At the BEEF-vdW level, Ca substituting for In in chalcopyrite CuInSe2 [I-42d] (1 in 8) shows a calculated gap between filled and empty levels of 0.000 eV.

According to r2SCAN meta-GGA, the (11$\bar{2}$0) surface of CoBaF$_6$ [#166] (3.6 Å slab) has a largest spin moment on one atom of 3.464 μB.

At the HSE06 hybrid DFT level, a neutral missing titanium atom (VTi) in WTi$_2$ [#164] (in the titanium-rich limit, using a cell of 27 atoms) (remark: doubtful: it includes the strain energy of another functional's geometry) shows a formation energy of 2.91 eV.

At the r2SCAN meta-GGA level, the (010) surface of Sc$_3$SiSe$_2$ [#15] (11.4 Å slab) shows a mean distance to the nearest neighbour of 2.668 Å, a distance between the film's outermost nuclei of 9.907 Å and a shortest distance between two atoms of 2.612 Å.

At the DFT-LDA level, Si$_2$As$_2$O [#36] shows a formation energy of -0.77 eV/atom.

According to r2SCAN+rVV10, chlorine substituting for oxygen (ClO) (4-fold site) in CrKS$_2$O$_8$ [#147] (substituted fraction x = 1/24) has a calculated widest gap near the Fermi level of 1.174 eV and a calculated gap between filled and empty levels of 1.174 eV.

At the HSE06 hybrid DFT level, a neutral missing scandium atom (VSc) in Rh$_6$ZrSc [#123] (32-atom supercell, referenced to the pure elements) (remark: doubtful: it includes the strain energy of another functional's geometry) shows a formation energy of 5.45 eV.

According to HSE06 hybrid DFT, Hf2NbGe2 [P4/mbm] has a formation energy of -0.78 eV/atom.

According to r2SCAN meta-GGA, a neutral missing strontium atom (VSr) (11-fold site) in Bi$_2$ZnSr$_6$ [#157] (supercell size: 27 atoms) (remark: doubtful: the average over energy may be far from the value at the Fermi level itself, and can even change the other way) has a density of states within about 0.4 eV of the Fermi level of 0.378 states/eV per atom.

At the r2SCAN meta-GGA level, the (10-10) surface of Hf3RhCo2Al3 [P-62m] (5.9 Å film) shows a mean distance to the nearest neighbour of 2.489 Å, a distance between the film's outermost nuclei of 4.577 Å and a shortest distance between two atoms of 2.420 Å.

According to HSE06 hybrid DFT, selenium substituting for beryllium (SeBe) in bromellite (BeO) (substituted fraction x = 1/36) (remark: doubtful: the cell isn't fully relaxed) has a calculated widest gap near the Fermi level of 3.371 eV and a calculated gap between filled and empty levels of 3.371 eV. Experiment gives undoped BeO (wurtzite, P63mc) a band gap of 10.63 eV (77 K, direct).

According to r2SCAN meta-GGA, the (11$\bar{2}$0) surface of Zn$_3$CdSe$_2$Te$_2$ [#160] (4.2 Å slab) has a surface energy of 0.26 J/m2.

According to DFT (PBEsol), a neutral missing platinum atom (VPt) in Ni$_4$Pt [#87] (supercell size: 30 atoms) has a density of states within about 0.4 eV of the Fermi level of 1.512 states/eV per atom, a spin polarisation near the Fermi level of -56.21 %, a net spin moment of the cell of 17.2 μB and a largest spin moment on one atom of 0.732 μB.

According to r2SCAN meta-GGA, iridium substituting for tungsten (IrW) in AlWO$_4$ [#12] (substituted fraction x = 1/6) (remark: doubtful) has a calculated widest gap near the Fermi level of 0.729 eV.

According to r2SCAN meta-GGA, the (010) surface of K$_2$HSBr [#11] (12.0 Å slab) has an electron affinity of 1.32 eV.

According to DFT-LDA, B substituting for C (next to 4 Si) in GeSi2C2Sn [Pmm2] (1 in 8) (remark: doubtful: it includes the strain energy of another functional's geometry) has a substitution energy of 0.35 eV.